First-principles data

Compound  Symmetry  Theory  Remark  Result
monoclinic Y5N4  C2/c, #15  DFT-r2SCAN  -  formation energy -1.73 eV/atom
Ni23B6  Fm-3m  DFT-PBEsol  the magnetic order is undecided  magnetic moment 0.06 μB/atom
monoclinic Sr2ZrSe4  P21/c, #14  r²SCAN+rVV10  -  formation energy -1.99 eV/atom
monoclinic MgSiO2(CO3)  P21, #4  r²SCAN+rVV10  -  formation energy -2.51 eV/atom